Computed values

Crystal, System, Theory, Remark, Energy of the molecule beside the bond before it reacts (relative to the free gas and the empty glass) [eV]
amorphous SiOCN network in which 11% of the atoms are hydrogen (simulation cell Si40O40N18C10H14), "reaction Si-C + HCl → Si-Cl + H-C of one molecule with one Si-C bond, at one 1.98 Å bond picked for a low product, with the attacked Si bonded to 2 O, 1 N and 1 C, and the leaving C to 2 H and 2 Si at angles of 97°, 109° and 140° to the bond", PBE0-D3(BJ) on r2SCAN+rVV10 geometries, not checked against measurements; the glass is a bond-switching model, -0.57
Si-rich a-SiN:H with 13 at.% H (Si52N56H16 model), "reaction Si-Si + H2 → Si-H + H-Si of one molecule with one Si-Si bond, one representative reaction site, Si(a)–Si(b) = 2.37 Å, attacked Si(a) bonded to 1 H, 2 N, 1 Si, leaving Si(b) bonded to 2 N, 2 Si, ∠Si(a)–Si(b)–X = 105°, 115°, 124°", PBE0-D3(BJ) on r2SCAN+rVV10 geometries, not checked against measurements; the glass is a bond-switching model, 1.50
phosphosilicate glass with one P to eight Si (modelled as Si32P4O74), "reaction P=O + H2 → P(H)-OH of one molecule with one P=O bond, at one 1.45 Å bond picked for a low product, with the attacked P bonded to 4 O, and the double bond's O to 1 P", rev-vdW-DF2 on r2SCAN+rVV10 geometries, not checked against measurements; the glass is a bond-switching model, -0.09
amorphous Nb2O5, "reaction Nb-O + CH3OH → Nb-OCH3 + H-O of one molecule with one Nb-O bond, at one 2.15 Å bond picked as typical, with the attacked Nb bonded to 6 O, and the leaving O to 3 Nb at angles of 118° and 131° to the bond", PBE0-D3(BJ) on r2SCAN+rVV10 geometries, not checked against measurements; a learned potential made the glass; other bonds change too; the search is unsure in glasses with a metal, 0.40
amorphous GeSe2, "reaction Se-Se + H2S → Se-SH + H-Se of one molecule with one Se-Se bond, at one 2.34 Å bond picked for a low transition state and for a low product, with the attacked Se bonded to 1 Se and 1 Ge, and the leaving Se to 1 Se and 1 Ge at an angle of 101° to the bond", rev-vdW-DF2 on r2SCAN+rVV10 geometries, not checked against measurements; a learned potential made the glass; counted from a lower form of the glass, -0.49
Si32C16O48H32 supercell representing OSG (SiCOH) with one CH2 bridge per three oxygen bridges, "reaction Si-O + H2S → Si-SH + H-O of one molecule with one Si-O bond, one bond chosen for product stability, 1.62 Å long, coordination 4 O at the attacked Si and 2 Si at the leaving O, angle at that O 131°", rev-vdW-DF2 on r2SCAN+rVV10 geometries, not checked against measurements; the glass is a bond-switching model, -0.41
amorphous Hf2Si2O5N2, "reaction Hf-N + H2 → Hf-H + H-N of one molecule with one Hf-N bond, at one 2.01 Å bond picked for a low transition state, with the attacked Hf bonded to 3 O and 2 N, and the leaving N to 4 Hf at angles of 96°, 103° and 151° to the bond", rev-vdW-DF2 on r2SCAN+rVV10 geometries, not checked against measurements; a learned potential made the glass; the search is unsure in glasses with a metal, 0.14
SrTiO3 with an amorphous structure, "reaction Ti-O + H2 → Ti-H + H-O of one molecule with one Ti-O bond, at one 1.8 Å bond picked as typical, with the attacked Ti bonded to 4 O, and the leaving O to 1 Ti and 4 Sr at angles of 83°, 86°, 106° and 120° to the bond", rev-vdW-DF2 on r2SCAN+rVV10 geometries, not checked against measurements; a learned potential made the glass; the search is unsure in glasses with a metal, -0.09
Si2N2O with an amorphous structure, "reaction Si-N + H2S → Si-SH + H-N of one molecule with one Si-N bond, d(Si–N) = 1.87 Å, bond selected for a low-lying TS and product, attacked Si bonded to 1 O + 3 N, leaving N 3-fold coordinated by Si, angles 89°, 153° to the bond", PBE0-D3(BJ) on r2SCAN+rVV10 geometries, not checked against measurements; a learned potential made the glass, 0.17
amorphous GeS2, "reaction Ge-S + H2 → Ge-H + H-S of one molecule with one Ge-S bond, at one 2.26 Å bond picked as typical, with the attacked Ge bonded to 4 S, and the leaving S to 2 Ge at an angle of 82° to the bond", r2SCAN on r2SCAN+rVV10 geometries, not checked against measurements; a learned potential made the glass, 0.31
methyl-terminated OSG (SiCOH) with Me/Si = 1.0 (Si22C22O33H66 cell), "reaction Si-CH3 + CH3OH → Si-OCH3 + CH4 of one molecule with one Si-CH3 bond, a single typical 1.84 Å bond between the attacked Si (bound to 3 O, 1 C) and the leaving C (bound to 3 H, 1 Si, angles to the bond 110°, 111°, 112°)", rev-vdW-DF2 on r2SCAN+rVV10 geometries, not checked against measurements; the glass is a bond-switching model, 0.02
ZnSnO3 with an amorphous structure, "reaction Sn-O + H2 → Sn-H + H-O of one molecule with one Sn-O bond, one typical bond, r(Sn–O) = 2.09 Å, CN(attacked Sn) = 6 O, CN(leaving O) = 2 Sn + 1 Zn, θ at O = 98°, 108° relative to the bond", rev-vdW-DF2 on r2SCAN+rVV10 geometries, not checked against measurements; a learned potential made the glass; the search is unsure in glasses with a metal, 0.85
"SiOₓ (amorphous, x = 1.5, cell formula Si44O66)", "reaction Si-O + NH3 → Si-NH2 + H-O of one molecule with one Si-O bond, site selected as typical, Si–O distance 1.61 Å, first shell of 4 O for the attacked Si and 2 Si for the leaving O, Si–O–Si = 165°", rev-vdW-DF2 on r2SCAN+rVV10 geometries, not checked against measurements; the glass is a bond-switching model; other bonds change too, -0.58
densified form of amorphous SiO2, "reaction Si-O + H2 → Si-H + H-O of one molecule with one Si-O bond, site selected as typical, Si–O distance 1.63 Å, first shell of 4 O for the attacked Si and 2 Si for the leaving O, Si–O–Si = 131°", rev-vdW-DF2 on r2SCAN+rVV10 geometries, not checked against measurements; the glass is a bond-switching model, 0.02
hydrogenated amorphous Si network (H12Si108) in which 10% of the atoms are H, "reaction Si-H + HCl → Si-Cl + H2 of one molecule with one Si-H bond, one selected 1.49 Å bond with a low TS, the attacked Si bonded to H at 1.49 Å and to Si at 2.34, 2.36 and 2.37 Å, the leaving H bonded to 1 Si", PBE0-D3(BJ) on r2SCAN+rVV10 geometries, not checked against measurements; a learned potential made the glass; some cells of the glass have a lower form, -0.46
borophosphosilicate glass with three B and two P to 14 Si (modelled as Si28B6P4O75), "reaction Si-O + HCl → Si-Cl + H-O of one molecule with one Si-O bond, at one 1.61 Å bond picked for a low transition state, with the attacked Si bonded to 4 O, and the leaving O to 2 Si at an angle of 140° to the bond", r2SCAN+rVV10, not checked against measurements; the glass is a bond-switching model, -0.02